wurtzite CdSe by PET-OMat-S (machine-learned potential) -> enthalpy of formation -0.63 eV atom⁻¹; vs experiment: formation enthalpy = -142.6 kJ/mol (α, 298.15 K, Knudsen/torsion effusion)